DFT results

Mo2 S1 Se1 Te2 in Cm, no. 8 by rVV10 -> volume per atom 23.2 Å³/atom
B2 In1 N4 Y1 in P2/m, no. 10 by DFT (PBEsol) -> volume per atom 13.1 Å³/atom